Computed values

Task: estimate the PBEsol result for a neutral missing aluminum atom (13-fold site) in rhombohedral Al4Rh3 in R-3m (supercell of 28 atoms).
Answer: electronic DOS in a window of about ±0.4 eV centered on the Fermi energy 0.444 states/eV per atom

Task: estimate the PET-MAD-S 1.6 (machine-learned potential) result for tetragonal Sn2AuPdLa in P4/nmm.
Answer: E_form -0.77 eV per atom

Q: What does PBEsol give for rhombohedral AlCo2Fe2 in R-3m?
A: The magnetic moment per atom is 1.49 μB/atom.

Task: estimate the LDA result for an arsenic dopant on a silicon site in wurtz-stannite Cu2MgSiS4 (1-in-4 replacement) (remark: doubtful: it includes the strain energy of another functional's geometry).
Answer: energy of substitution 2.66 eV

Task: estimate the HSE06+D3(BJ) result for a nanosheet of rhombohedral BiSb2Te4 in R-3m (2 monolayers).
Answer: work function Φ 4.31 eV

Task: estimate the PBEsol result for a neutral zinc self-interstitial in tetragonal Zn4SrGe3 in P4/mmm (relative to the pure elements, supercell of 32 atoms).
Answer: formation energy 1.16 eV

Q: What does r2SCAN give for CdHgTe2 in I-42d?
A: The lattice parameter along the a axis is 6.596 Å and the unit-cell parameter c is 13.03 Å.

Task: estimate the r2SCAN result for a neutral vanadium-on-titanium antisite (site 4 of 4) in triclinic VTi4ZrN6 in P1 (supercell of 36 atoms).
Answer: electronic DOS in a window of about ±0.4 eV centered on the Fermi energy 0.402 states/eV per atom

Q: What does HSE06+D3(BJ) give for monoclinic SnGeSb4Te8 in Pm?
A: The computed largest energy gap near the Fermi level is 0.228 eV and the computed energy separation between the highest filled and lowest empty states is 0.228 eV.

Q: What does r2SCAN give for a neutral Mo vacancy in TaW2Mo in P4mm (32-atom cell)?
A: The electronic DOS in a window of about ±0.4 eV centered on the Fermi energy is 0.533 states/eV per atom.

Q: What does AM05 give for the (1 0 0) facet of tetragonal Al4Cr3 in I4/mmm (7.5 Å thin film) (remark: doubtful)?
A: The electronic DOS in a window of about ±0.2 eV centered on the Fermi energy is 0.713 states/eV per atom, the spin polarisation in the vicinity of the Fermi level is -12.94 % and the maximum local spin moment is 3.501 Bohr magnetons.

Q: What does MS-B86bl give for a platinum dopant on a silver site in hexagonal Ag3Pd in P63/mmc (1-in-18 replacement)?
A: The electronic DOS in a window of about ±0.4 eV centered on the Fermi energy is 0.345 states/eV per atom.

Q: What does TASK give for a neutral In interstitial in NaScIn2Cl6 in R3 (30-atom cell)?
A: The total magnetization of the cell is 1 Bohr magnetons and the maximum local spin moment is 0.140 Bohr magnetons.

Task: estimate the HSE06 result for cubic Mo3TaC4 in Pm-3m.
Answer: electronic DOS in a window of about ±0.4 eV centered on the Fermi energy 0.426 states/eV per atom

Task: estimate the LDA result for an antimony dopant on a sulfur site (site 2 of 2) in trigonal TaHf2S4Se2 in P-3m1 (1-in-16 replacement).
Answer: electronic DOS in a window of about ±0.4 eV centered on the Fermi energy 0.304 states/eV per atom

Q: What does r2SCAN give for a nickel dopant on a cobalt site in Heusler GaMnCo2 in Fm-3m (1-in-16 replacement)?
A: The energy of substitution is -0.60 eV.